Calculated properties

| formula | system | method | remark | transition level above valence band of monolayer WSe2 (+1/0) [eV] |
|---|---|---|---|---|
| near-interface V_W in a-Al2O3/1L WSe2 | in monolayer WSe2, 3.2 Å from interface 2, coordinated by 6 Se | HISS | one site in one model; one charge is only metastable; the same calculation in HSE06 missed its lab check | -0.10 |